Calculated properties

Q: What does r²SCAN give for Hf2Al6Si (C2/m)?
A: The mean Hf Bader volume is 16.0 Å3, the mean Al Bader volume is 16.5 Å3 and the mean Si Bader volume is 20.8 Å3.

Q: What does r²SCAN+U give for NiP5O14 (P2_1/c)?
A: The magnetization is 0.14 T.